First-principles data

Compound  Space group  Case  Theory  Remark  Result
shorted capacitor of wurtzite Al0.67Sc0.33N (0001) on Pt(111) and under Ti(0001)  -  8 cation planes thick, ordered alloy with zigzag chains of the rarer cation, fcc Pt and hcp Ti strained to fit the film, single domain, polarized away from the top interface, at the interface that the polarization points toward  r2SCAN+rVV10  not checked against measurements; an electrode reconstructed; an interface reacted  areal density of Al(film)–Pt(electrode) contacts 7.2 per nm²; closest Al(film)···Pt(electrode) contact 2.52 Å; avg. contact length, film Al to electrode Pt 2.53 Å; areal density of Sc(film)–Pt(electrode) contacts 14.5 per nm²; closest Sc(film)···Pt(electrode) contact 2.70 Å; avg. contact length, film Sc to electrode Pt 3.11 Å
diamond-cubic Ge  Fd$\bar{3}$m  complex of carbon at a substitutional site and nitrogen at a substitutional site, net spin moment: 0 μB for charge -1, 1 μB for charge -2, metastable defect configuration for charge -1  DFT-r2SCAN  it has rearranged away from the named sites; one charge is never the lowest (negative U); depends on the cell's size; such values missed their lab check  free-to-bound emission linewidth at 0 K (electron capture in charge state -1) 0.05 eV; free-to-bound emission linewidth at 0 K (hole capture in charge state -2) 0.03 eV
Pt  Fm-3m  Sb on Pt's site at the 1/2⟨110⟩ 60° dislocation, Burgers vector 1/2⟨110⟩, line along ⟨110⟩, glide plane (111), one defect per 8.3 Å of line  RPBE on PBEsol geometries  the same calculation in r2SCAN missed its lab check in other metals  segregation energy to the dislocation, sign chosen so that positive means attraction 0.68 eV
wurtzite AlN  P6$_{3}$mc  aluminum-site manganese, charge +1, spin 3/2, about Cs symmetry, nucleus: N with 1 Mn at 1.87 Å and 3 Al at 1.93 to 1.95 Å, 1.87 Å from the atom with the most spin, mean of 2 alike  PBEsol on HSE06 geometries  -  ¹⁴N Fermi contact hyperfine constant -1.95 MHz; ¹⁴N anisotropic hyperfine constant b (A∥ = a + 2b) -1.53 MHz; ¹⁴N quadrupole coupling constant e²qQ/h 1.75 MHz; atomic spin population (Voronoi partitioning) 0.016 electrons
a (110) superlattice of rock-salt MgO and ZnO  -  2 and 2 cation planes in turn, stress-free, space group Pmmn, pseudocubic axes a ≤ b  PBEsol on r2SCAN+rVV10 geometries  not checked against measurements  mean Born dynamical charge of oxygen in the a direction -2.16 e; average Born dynamical charge of O along b -2.16 e; mean cc component of the Born effective charge tensor of O -2.18 e
amorphous In-Ga oxide (In:Ga = 1:2)  -  O atom (bonded to 1 In and 2 Ga; 2.67 Å from the defect) at an O vacancy holding one H (charge -1; as H on metal; the missing O was bonded to 3 Ga; nearest metals Ga at 1.6 Å, Ga at 2.1 Å, Ga at 2.9 Å, In at 3.1 Å and In at 3.4 Å)  LAK on r2SCAN geometries  such values missed their lab check; a learned potential made the glass; metals trap two of the electrons, and in HSE06 such forms are almost never as stable as charge +1; includes a lasting rearrangement of the glass  C_Q(¹⁷O) 4.67 MHz
(111) face of bare silver  -  ordered monolayer of the amine C12H27N (R-NH2 → RNH2*, R = dodecyl), surface density 3.97 molecules per nm², 2 in each cell  r2SCAN+rVV10 on rev-vdW-DF2 geometries  this kind of calculation missed its lab check; such changes were mostly too negative  work function shift ΔΦ on coating -2.14 eV
amorphous In-Ga-Zn oxide (In:Ga:Zn = 2:3:1)  -  O atom (bonded to 1 Ga and 3 Zn; 3.33 Å from the defect) at an O vacancy with one H 2.5 Å away (charge -1; as H on metal; the missing O was bonded to 2 Ga and 1 Zn; the metals nearest to the vacant site are Ga at 1.4 Å, Zn at 1.6 Å, Ga at 2.9 Å, Ga at 3.4 Å and Zn at 3.4 Å)  HSE06 on r2SCAN geometries  such values missed their lab check; a learned potential made the glass; metals trap two of the electrons, and in HSE06 such forms are almost never as stable as charge +1  C_Q(¹⁷O) 2.39 MHz
bixbyite In2O3  Ia-3  Hf on In's site next to interstitial O, in its lowest form at each charge  DD-r2SCAN  not checked against measurements  relaxation volume (charge state -1, electron reservoir at the VBM) 6.4 Å^3; relaxation volume in charge state -1 with the Fermi level at the conduction band minimum 0.7 Å^3; lowest (most negative or least positive) strain derivative of the formation energy among defect orientations, (001) biaxial tension, charge state -1, Fermi level at the valence band maximum -80 meV/%; maximum dE_f/dε over defect orientations for biaxial tensile strain in the (001) plane, q = -1, E$_{F}$ at the VBM -69 meV/%; minimum ∂E$_{form}$/∂ε over orientations, uniaxial tension along [110] with lateral relaxation, charge state -1, Fermi level at E$_{v}$ -54 meV/%; maximum strain derivative of the defect formation energy over orientations, uniaxial tension along [110], charge state -1, Fermi level at the VBM 4 meV/%
the reaction Ir(C2H4)2(Cp)* → Ir(C2H4)2* + (Cp)* on Ir(211) precovered with 7.7 CO per nm²  -  1.82 nm² cell  RPBE//rev-vdW-DF2  the barrier may be too high, as the path starts above the reactants' lowest state; DFT didn't follow the whole path  E$_{TS}$ − E(gas-phase reactant) 5.67 eV
a-In-Zn-O (cation ratio In:Zn = 1:1)  -  In atom (bonded to 5 O; 2.65 Å from the defect) at an O vacancy holding two H (charge +2; as one H on metal and a hydroxyl; the missing O was bonded to 3 In; nearest metals In at 1.9 Å, In at 2.3 Å, In at 2.7 Å, Zn at 3.3 Å and Zn at 3.4 Å)  LAK on r2SCAN geometries  such values missed their lab check, which had only other elements; a learned potential made the glass; includes a lasting rearrangement of the glass  ¹¹⁵In quadrupole coupling C_Q (eQV_zz/h) -229 MHz
Ru(0001), with a full layer of H in fcc hollows  -  Si atom (bonded to 4 H, and to 3 Ru of the surface) of intact adsorbed SiH3, coverage 0.99 per nm²  r2SCAN+rVV10  a bond of the surface opens  min. Si-H bond distance 1.49 Å; longest Si–H bond length 1.71 Å; d$_{min}$(Si_ads–Ru_surf) 2.42 Å; length of the longest bond from silicon to surface ruthenium 2.92 Å; height relative to the topmost heavy atom of the surface before adsorption 2.2 Å